DFT results

a-GaZnO (Ga:Zn = 1:5), O atom (bonded to 4 Zn; 3.24 Å from the defect) at interstitial H (charge -1; as a hydroxyl; nearest metals Zn at 2.5 Å, Zn at 2.5 Å, Zn at 2.6 Å, Zn at 2.6 Å and Zn at 3.1 Å); HSE06 on r2SCAN geometries (remark: such values missed their lab check; a learned potential made the glass; metals trap two of the electrons, and in HSE06 such forms are almost never as stable as charge +1; includes a lasting rearrangement of the glass); quadrupole coupling C_Q of ¹⁷O 1.67 MHz
gaseous AlMe2Ph, name: dimethyl(phenyl)aluminium; binary-encounter-Bethe (BEB) theory on Hartree-Fock orbitals with an ωB97M-V threshold (remark: not checked against measurements); peak total electron-impact ionization cross section 21.6 Å²; electron energy at the peak of the ionization cross section 70 eV
an extra Ba atom in amorphous Si3N4, Fermi level at mid-gap; HSE06 on r2SCAN geometries (remark: not checked against measurements; a learned potential made the glass; no lower charge was tried; the guest binds to a flaw of the glass in some cells); most stable charge state 0.00 e
bare Ru(0001), reaction [C6H13S]* + RuO4 → [C6H13S]ORuO3* at a full inhibitor layer of hexanethiol (bound by HexSH → C6H13S* + ½ H2; 5.7 per nm²), 1.57 nm² cell, gas at 10 Pa; transition-state theory on optB88-vdW//r2SCAN+rVV10 (remark: not checked against measurements; each molecule is taken to wait as the bound ion; from a constrained structure, not a true saddle; the adsorbed precursor is ionized, so this holds only at about one per cell; the top may be a constrained point on the way into the layer; with estimated vibrations); log10 of the net rate per site in s⁻¹, ignoring competing reactions (150 °C) 0.5; log10 of the net rate per site in s⁻¹, ignoring competing reactions (250 °C) -0.2; log10 of the net rate per site in s⁻¹, ignoring competing reactions (350 °C) -2.2
interstitial O$_2$ in amorphous Ga-Zn-O (Ga:Zn = 2:1), site adjoining a void, optimized at q = 0 to O$_2$ of spin multiplicity 3, one O with a 2.34 Å bond to Zn, the other with no M–O bond, ε$_F$ at the CBM, chemical potential from O$_2$ gas; HSE06 (relaxed in HSE06) (remark: a learned potential made the glass; not checked against measurements, and a related check on crystals missed; without dispersion; one site in one model; includes a lasting rearrangement of the glass); formation energy (charge 0) 1.18 eV
bromine–tantalum neutral-atom pair in isolation, ΔE = E$_{pair}$ − ΣE_atom, lowest electronic state identified; scalar-relativistic CCSD(T) (remark: not checked against measurements; lacks spin-orbit coupling, which matters here); interaction energy (1.1 Å apart) 132.2 eV; interaction energy (1.2 Å apart) 86.73 eV; interaction energy (1.3 Å apart) 55.95 eV; interaction energy (1.4 Å apart) 35.55 eV; interaction energy (1.5 Å apart) 22.00 eV; interaction energy (1.6 Å apart) 12.91 eV
hexagonal GaN, Fe in an interstitial position, charge +3, spin 5/2, about C3v symmetry, nucleus: Ga with 4 N at 1.93 to 1.99 Å, 3.87 Å from the atom with the most spin, mean of 3 alike; PBEsol on HSE06 geometries (remark: the isotropic part lacks core polarization); isotropic ⁶⁹Ga hyperfine coupling a -2.24 MHz; axial ⁶⁹Ga hyperfine coupling b (A∥ = a + 2b) 0.37 MHz
bare molybdenum(110), tetrakis(dimethylamido)titanium adsorbed, 1.12 nm² periodic slab model; rev-vdW-DF2//r2SCAN+rVV10 (remark: this method missed its lab check on desorption); molecular adsorption energy (negative if bound) -3.10 eV